Computed values

| crystal | system | method | remark | result |
|---|---|---|---|---|
| pristine Ru(0001) | reaction SiH2(NEt2)2 → SiH(NEt2)2* + H* (SiH2(NEt2)2 = bis(diethylamino)silane), cell footprint 1.57 nm², gas pressure set to 10 Pa | transition-state theory on rev-vdW-DF2//r2SCAN+rVV10 | this method missed its lab check on sticking probabilities; an upper limit; no saddle was found | log10 of net reaction events per site per second at 150 °C, disregarding competing reactions 4.3; log10 of net reaction events per site per second at 250 °C, disregarding competing reactions 4.2; log10 of net reaction events per site per second at 350 °C, disregarding competing reactions 4.2; log10 of net reaction events per site per second at 450 °C, disregarding competing reactions 4.2 |
| SiOCH, modeled as methylated amorphous SiO<sub>2</sub> with 2.8 Si-CH<sub>3</sub> and 1.4 OH per nm² | reaction O-H* + AlMe2(OiPr) → O-AlMe2* + iPrOH (AlMe2(OiPr) = isopropoxodimethylaluminium), cell footprint 1.45 nm², gas pressure set to 10 Pa | transition-state theory on r2SCAN+rVV10 | this method missed its lab check on sticking probabilities; an upper limit; no saddle was found; one patch of a glass that a learned potential made; the slab may have a lower form | log10 of net reaction events per site per second at 150 °C, disregarding competing reactions 4.4; log10 of net reaction events per site per second at 250 °C, disregarding competing reactions 4.3; log10 of net reaction events per site per second at 350 °C, disregarding competing reactions 4.3; log10 of net reaction events per site per second at 450 °C, disregarding competing reactions 4.3 |
| amorphous Al<sub>2</sub>O<sub>3</sub> surface bearing 7.2 OH groups per nm² | reaction O-H* + MoCl5 → O-MoCl4* + HCl at a full inhibitor layer of hexanethiol (bound by HexSH + OH* → C6H13S* + H2O; 4.5 per nm²), less one molecule per cell,, cell footprint 1.11 nm², gas pressure set to 10 Pa | transition-state theory on optB88-vdW//r2SCAN+rVV10 | not checked against measurements; one patch of a glass that a learned potential made; the slab has a lower form; with estimated vibrations | log10 of net reaction events per site per second at 250 °C, disregarding competing reactions -8.1; log10 of net reaction events per site per second at 400 °C, disregarding competing reactions -6.8; log10 of net reaction events per site per second at 550 °C, disregarding competing reactions -6.0 |
| amorphous Si<sub>3</sub>N<sub>4</sub>, surface groups: 4.3 NH<sub>2</sub>/nm² + 4.3 NH/nm² | reaction N-H* + Ru(C6H6)(chd) → N-Ru(chd)(C6H6·H)* (Ru(C6H6)(chd) = (benzene)(1,3-cyclohexadiene)ruthenium), cell footprint 1.16 nm², gas pressure set to 10 Pa | transition-state theory on optB88-vdW//r2SCAN+rVV10 | r2SCAN+rVV10 missed its lab check on sticking probabilities; a lower path may exist; its edge-sharing tetrahedra may be unusually reactive; one patch of a glass that a learned potential made; the product can fall back, so it assumes a further step that takes 1 s; the slab has a lower form; with estimated vibrations | log10 of net reaction events per site per second at 150 °C, disregarding competing reactions -19.5; log10 of net reaction events per site per second at 250 °C, disregarding competing reactions -18.7; log10 of net reaction events per site per second at 350 °C, disregarding competing reactions -18.2; log10 of net reaction events per site per second at 450 °C, disregarding competing reactions -17.7 |
| pristine W(110) | reaction Ru(tmm)(CO)3 → Ru(tmm)(CO)3* (between the inhibitors; Ru(tmm)(CO)3 = tricarbonyl(trimethylenemethane)ruthenium) at a full inhibitor layer of butanal (bound by butanal → C4H7O* + ½ H2; 4.0 per nm²), less one molecule per cell,, cell footprint 1.48 nm², gas pressure set to 10 Pa | transition-state theory on optB88-vdW//r2SCAN+rVV10 | not checked against measurements; from a constrained structure, not a true saddle; the inhibitors move aside, over an unknown barrier; the top may be a constrained point on the way into the layer; with estimated vibrations | log10 of net reaction events per site per second at 150 °C, disregarding competing reactions -7.8; log10 of net reaction events per site per second at 250 °C, disregarding competing reactions -7.0; log10 of net reaction events per site per second at 350 °C, disregarding competing reactions -6.4 |